[RPBE ΔSCF on r²SCAN+rVV10 geometries] bare (010) surface of NiSi (space group Pnma, b < a and b < c), Ru atom (bonded to H and 6 C, and to 2 Si and Ni of the surface) of intact adsorbed RuCp2, at a coverage of 0.89/nm² (remark: not checked against measurements; the thin slab distorts; the surface is metastable, as it has a lower form; partly dissociated, with a bond stretched by over 18%; less sure for a transition metal in a compound): core-level Ru 3d5/2 binding-energy shift (relative to Ru bonded to 10 C in gaseous RuCp2, after adding the adsorbate-free surface's work function) = -1.09 eV
[transition-state theory on RPBE//r²SCAN+rVV10] Ge(100)-(2×1), with one H on each dimer atom, etch step (*Ge)2(*GeH)Ge• + CH2F2(g) → (*Ge)2(*GeH)GeF + CH2F(g) (the dangling bond taking F from CH2F2), 1.28 nm² cell (remark: r2SCAN+rVV10 missed its lab check on barriers; semilocal DFT tends to lower or remove radicals' barriers): log10 of the rate of passage through the TS in s⁻¹ per free site from the gas-phase reactant at 1 Torr and 25 °C = -17.3, log10 of the rate of passage through the TS in s⁻¹ per free site from the gas-phase reactant at 1 Torr and 250 °C = -8.5, log10 of the rate of passage through the TS in s⁻¹ per free site from the gas-phase reactant at 1 Torr and 600 °C = -3.6
[HSE06 on r²SCAN geometries] amorphous ternary oxide containing indium and zinc in a mole ratio of 2 to 1, O atom (bonded to 3 In; to 3 In and 1 Zn without the defect; 2.77 Å from the defect) at an O vacancy holding one H (charge +1; as H on metal; the missing O was bonded to 3 In; nearest metals In at 2.0 Å, In at 2.3 Å, In at 2.4 Å, In at 3.1 Å and In at 3.2 Å) (remark: such values missed their lab check; a learned potential made the glass; the structure isn't a minimum in HSE06): electric quadrupole coupling constant C_Q of the O-17 nucleus = 4.83 MHz
[r²SCAN ΔSCF on r²SCAN+rVV10 geometries] adsorbate-free Ir(111), C atom (in C2H6N; bonded to 3 H and N; one of 2 alike) of the adsorbed product of the step Ta(NMe2)5 → Ta(NMe2)4* + NMe2*, at a coverage of 0.98/nm² (remark: not checked against measurements; the product may have lower forms): C 1s XPS chemical shift vs. C bonded to 3 H and N in gas-phase Ta[N(CH3)2]5 (adsorbate-free surface work function added) = -0.20 eV, initial-state part of the C 1s shift (relative to C bonded to 3 H and N in gaseous Ta(NMe2)5, after adding the adsorbate-free surface's work function) = 2.10 eV, final-state (screening) part of the C 1s shift (relative to C bonded to 3 H and N in gaseous Ta(NMe2)5, after adding the adsorbate-free surface's work function) = -2.30 eV
[HISS + one-dimensional multiphonon theory with HSE06 coupling] alpha-Al2O3 in R-3c, no. 167, aluminum-site lead (PbAl), net spin moment: 0 μB for charge +1, 1 μB for charge 0 (remark: other routes probably dominate; such values missed their lab check badly, and real capture can be far faster): electron-capture cross section of the +1 charge state at 300 K, direct multiphonon process = 9.6e-23 cm²
[transition-state theory on PBEsol] single silver adatom at the B-type step edge, with its triangular microfacet, on titanium (0001) (remark: the same calculation in r2SCAN+rVV10 missed its lab check on barriers; only a scale, as the barrier is under 3 kT): hop frequency per pathway on the terrace at 25 °C = 4.6e+11 s⁻¹, hop frequency per pathway on the terrace at 100 °C = 5.8e+11 s⁻¹, hop frequency per pathway on the terrace at 250 °C = 7.5e+11 s⁻¹, hop frequency per pathway on the terrace at 400 °C = 8.7e+11 s⁻¹
[DFT-r2SCAN] amorphous phase of In-Ga-Zn-O with 3:1:1 cation stoichiometry, In atom (bonded to 5 O; to 6 O without the defect; 2.62 Å from the defect) at an O vacancy holding one H (charge +1; as H on metal; the missing O was bonded to 4 In; nearest metals In at 2.1 Å, In at 2.2 Å, In at 2.6 Å, In at 2.6 Å and In at 3.7 Å) (remark: such values missed their lab check, which had only other elements; a learned potential made the glass): ¹¹⁵In quadrupolar coupling constant C_Q = -199 MHz, asymmetry parameter η of the electric field gradient tensor = 0.84
[DFT-HSE06] rutile SnO2 in P42/mnm, Nb on Sn's site next to a vacancy of Sn, in its lowest form at each charge (remark: the supercell may bias an open shell's anisotropy; not checked against measurements): sensitivity of the defect formation energy to biaxial tensile strain in the (001) plane, charge state -2, electron chemical potential at the VBM = -185 meV/%, strain sensitivity of the defect formation energy under [100] uniaxial tensile stress, signed minimum over orientations (q = -2, Fermi level at VBM) = -47 meV/%, upper limit over orientations of the formation energy vs. tensile strain slope, uniaxial stress along [100], charge -2, Fermi energy at the valence band edge = -31 meV/%
[ωB97M-V/C-PCM//B3LYP-D4] aqueous cleavage of the Si-O bond of Si-OH at a corner of the cage Si4O6, whose other corners bear H (a cluster model of SiO2) by acid hydrolysis with H3O⁺, associative pathway, 3 additional explicit waters, etchant concentration 1 mol/L (remark: this method missed its lab check; probably too high, as the hydronium must stay beside the bond): Gibbs energy ΔG at 25 °C of the third intermediate (an adduct) referenced to infinitely separated reactants = 73.1 kJ/mol, ΔG(TS4) vs. separated reactants (Si–O cleavage, 25 °C) = 74.7 kJ/mol, Gibbs free energy change from the separated reactants to the product complex at 25 °C = 38.8 kJ/mol
[G0W0@ωB97X-D3(BJ)//ωB97X-D3(BJ)] gaseous RhCp(CO)(PH3), name: carbonyl(cyclopentadienyl)(phosphine)rhodium (remark: not checked against measurements): binding energy of occupied level 13 counted down from the HOMO, degenerate levels counted once = 15.2 eV, binding energy of occupied level 14 counted down from the HOMO, degenerate levels counted once = 17.6 eV, binding energy of occupied level 15 counted down from the HOMO, degenerate levels counted once = 18.0 eV, binding energy of occupied level 16 counted down from the HOMO, degenerate levels counted once = 18.1 eV, binding energy of occupied level 17 counted down from the HOMO, degenerate levels counted once = 21.5 eV, binding energy of occupied level 18 counted down from the HOMO, degenerate levels counted once = 22.5 eV
[DFT-r2SCAN] RhAl in Pm-3m, no. 221, helium interstitial (He_i), p(He) = 1 bar, compound formation neglected (remark: not checked against measurements): log10 of the helium solubility (atoms per host atom) at 100 °C = -81.3, log10 of the helium solubility (atoms per host atom) at 400 °C = -47.5, log10 of the helium solubility (atoms per host atom) at 800 °C = -31.8
[PBEsol on rescaled r²SCAN geometries] VSi2 in P6_222, no. 180, N trapped at a vacancy of Si (remark: not checked against measurements): log₁₀ c_v for 50% N trapping at 100 °C (c_v in vacancies per host atom) = -21.9, log₁₀ c_v for 50% N trapping at 400 °C (c_v in vacancies per host atom) = -12.5, log₁₀ c_v for 50% N trapping at 800 °C (c_v in vacancies per host atom) = -8.1
[ωB97M-V/SMD//B3LYP-D4] the second transition state in the aqueous cleavage of the Ga-P bond of Ga(OH)2(H2O)-PH2 (a cluster model of GaP) by H3PO4, 1 further explicit water, etchant at 1 mol/L, a path on which the metal first binds the new group; at this point: 2 H transfers: Wiberg bond order (WBO) of the gallium–phosphorus bond to the leaving group = 0.78, IAO atomic charge at the Ga centre = 1.17 e, IAO charge q(P) of the leaving atom = 0.00 e
[rev-vdW-DF2] CHCHCCCHCHCC(ads) → CCHCCCHCHCC(ads) + H(ads) on the Rh(100) surface (remark: not checked against measurements): reaction energy for separately adsorbed reactants and products = 0.10 eV
[PW6B95-D3(BJ)//ωB97X-D3(BJ)] the gas-phase oxidative addition IrH(CO)3 + SiH2Cl2 → IrH(SiH2Cl)Cl(CO)3 (remark: the same calculation in ωB97M-V missed its lab check on transition metals' reaction enthalpies): enthalpy change from reactants to products at 298 K = -29.1 kJ/mol
[DD-PBE0 on HSE06 geometries] InGaZnO4 in P2/m, Hf on In's site next to Li on Zn's site, Ga and Zn ordered in rows, charge +1, spin 1/2, on the In site with 6 O at a mean 2.19 Å, about C1 symmetry, nucleus: Ga with 5 O at 1.86 to 2.11 Å, 1.97 Å from the atom with the most spin, the higher in isotropic coupling's size of 2 such: ⁶⁹Ga quadrupolar coupling constant C_Q = 22.2 MHz, integrated spin magnetization in the atom's Voronoi volume = -0.010 electrons